Within PET-OMat-S (machine-learned potential), PtSi4 in P4/nbm is found to have a B0 of 127 GPa.

Cl replacing Te (site 3 of 5) in triclinic ordered Sb₂S₀.₅Te₂.₅ in P1 (1 out of 15) was studied in DFT-LDA, where its substitutional energy equals -0.63 eV.